First-principles data

| Formula | Symmetry | Method | Rms displacement along one axis at 0 K (Cu) [Å] | Rms displacement along one axis at 0 K (Co) [Å] | Rms displacement along one axis at 0 K (Al) [Å] | Rms displacement along one axis at 0 K (O) [Å] |
|---|---|---|---|---|---|---|
| AlCoCuO4 | P4122 | r²SCAN+U | 0.035 | 0.039 | 0.042 | 0.050 |